| crystal | symmetry | case | theory | remark | result |
|---|---|---|---|---|---|
| reaction [Ru(C<sub>2</sub>H<sub>4</sub>NO<sub>2</sub>)(H<sub>2</sub>O)<sub>4</sub>]⁺(aq) ⇌ [Ru(C<sub>2</sub>H<sub>4</sub>NO<sub>2</sub>)(OH)(H<sub>2</sub>O)<sub>3</sub>](aq) + H⁺(aq) | - | ligand, in any protonation state: glycinate | ωB97M-V/SMD//B3LYP-D4 with no outer waters and a literature proton hydration energy | this method missed its lab check; the method's mean absolute error on like measurements is 4.1 log units | pK_a at 25 °C 10.8; standard Gibbs free energy change for the reaction at 25 °C 61.5 kJ/mol |
| wurtzite ZnO | P6<sub>3</sub>mc | Ag<sub>Zn</sub>–H<sub>i</sub> pair, charge +1, spin 1/2, about Cs symmetry, nucleus: Zn with 4 O at 1.96 to 2.01 Å, 3.76 Å from the atom with the most spin | DD-PBE0 on HSE06 geometries | sensitive to the k-mesh | ⁶⁷Zn quadrupolar coupling constant C<sub>Q</sub> 6.91 MHz; local spin population from Voronoi analysis 0.007 electrons |
| the reaction AlH3(N(CH3)3)* → AlH3* + N(CH3)3* on Mo(110) precovered with 5.3 I per nm² | - | 1.12 nm² cell | harmonic transition-state theory on optB88-vdW//rev-vdW-DF2 | the same calculation in rev-vdW-DF2 missed its lab check on clean surfaces' barriers; the layer rearranges into a higher form than its reference, and a lower one may exist; no saddle, and the path may rise further; may be too fast, as any rise to the separated fragments isn't counted | log10 of the unblocked reaction probability per gas-surface encounter at 300 °C (no blocking by the layer) 0.0 |
| beta-Si<sub>3</sub>N<sub>4</sub> | - | B<sub>Si</sub>–Si<sub>N</sub> pair, on the N site with 3 Si neighbours at a mean 1.73 Å, net spin 1 μB at charge +1 and 0 μB at charge 0 | DD-r2SCAN | the same atoms are lower as another defect | ΔQ (+1/0) 1.11 amu^½ Å; largest shift in atomic position between the relaxed +1 and 0 charge states 0.19 angstrom |
| Al<sub>7</sub>ScN<sub>8</sub> | Cm | Pt<sub>Sc</sub>, an ordered alloy | HSE06 | - | minimum Pt–N interatomic distance in charge state -3 2.07 angstrom; off-centre displacement of the Pt atom at charge -3 0.62 angstrom |
| an As dangling bond (backed by two Ga and one As) near the interface of Al2O3 on As-terminated GaAs(001) | - | 1.6 Å into the GaAs from interface 2, the lower As-terminated (001) face of GaAs against Al2O3, total charge 0, reaction: among the atoms of As-H + HF, a step that breaks As-H, As-H, Ga-As and Al-F and forms As-As, As-H, Ga-H, Al-F, O-Al and Al-F | r2SCAN+rVV10 | one path at one site in one model; an end point may not be fully relaxed; not checked against measurements | relative energy of the final state (zero = neutral passivated site alone + HF gas) -1.44 eV |
| gas-phase formation of SiCl<sub>3</sub>N(CH<sub>3</sub>)<sub>2</sub> and H<sub>2</sub> from SiHCl<sub>2</sub>N(CH<sub>3</sub>)<sub>2</sub> and HCl by protonolysis | - | - | transition-state theory with Eckart tunneling on ωB97M-V//ωB97X-D3(BJ) | this method missed its lab check on rates | log10 of the ratio of reaction rate to collision rate at 100 °C in the high-pressure limit -25.9; log10 of the ratio of reaction rate to collision rate at 200 °C in the high-pressure limit -21.3; log10 of the ratio of reaction rate to collision rate at 300 °C in the high-pressure limit -18.4; log10 of the ratio of reaction rate to collision rate at 400 °C in the high-pressure limit -16.2 |
| AlGaSb<sub>2</sub> | P-4m2 | Ru<sub>i</sub>, an ordered alloy | HSE06 | a lower state may be missing; spin-orbit coupling matters here, and is left out; less sure for a partly filled d or f shell; this method missed its lab check | donor level (0/+) above E<sub>v</sub> 0.13 eV; donor ionization energy (0/+) 0.97 eV |
| gaseous Ti(OMe)3(OSiMe3) | - | name: trimethoxo(trimethylsiloxo)titanium | binary-encounter-Bethe (BEB) theory on G0W0 levels//ωB97X-D3(BJ) | not checked against measurements | electron-impact ionisation rate coefficient for Maxwellian electrons at kT = 2 eV 6.3e-16 m³/s; electron-impact ionisation rate coefficient for Maxwellian electrons at kT = 3 eV 5.7e-15 m³/s; electron-impact ionisation rate coefficient for Maxwellian electrons at kT = 5 eV 4e-14 m³/s; electron-impact ionisation rate coefficient for Maxwellian electrons at kT = 10 eV 2.2e-13 m³/s |
| amorphous InGaZnO_x (In/Ga/Zn molar ratio 4/2/3) | - | O atom (bonded to 2 In and 1 Ga; 3.15 Å from the defect) at interstitial H (charge -1; as a hydroxyl; nearest metals Zn at 2.4 Å, In at 2.7 Å, In at 2.8 Å, In at 2.8 Å and Ga at 3.4 Å) | r2SCAN | such values missed their lab check; a learned potential made the glass; it may ionize in a larger cell; metals trap two of the electrons, and in HSE06 such forms are almost never as stable as charge +1; includes a lasting rearrangement of the glass | ¹⁷O NMR quadrupolar coupling parameter C_Q 4.53 MHz; η (EFG) 0.22 |
| rutile TiO<sub>2</sub> with 1 Ti replaced by Be and 1 by W in a supercell of 16 formula units | - | lowest arrangement found, stress-free, space group P1 | DD-PBE0 on r2SCAN+rVV10 geometries | not checked against measurements; the rutile cell is partly reconstructed; the rutile cell can't hold a distortion that may lower it | theoretical E<sub>gap</sub> 3.26 eV |
| diamond-cubic Ge | Fd-3m | V<sub>Ge</sub>–F<sub>i</sub> pair, at the measured lattice, charge -1, spin 1, about Cs symmetry, nucleus: Ge with 3 Ge at 2.45 to 2.50 Å and 1 F at 2.74 Å, with the most spin, mean of 2 alike | r2SCAN on HSE06 geometries | the ground state is unsure; probably depends on the cell's size | local spin population from Voronoi analysis 0.305 electrons |